First-principles data

Q: What does PBEsol+SOC give for monoclinic Cr2 Sc1 Te4 (C2/m, no. 12)?
A: The magnetic moment is 0.96 μB per atom.

Task: estimate the r2SCAN+D3(BJ) result for a 2D sheet of monoclinic ordered Zr₀.₆Ti₀.₄S₂ (C2/m, no. 12) (2 layers thick) (remark: doubtful).
Answer: cleavage energy 0.39 J/m²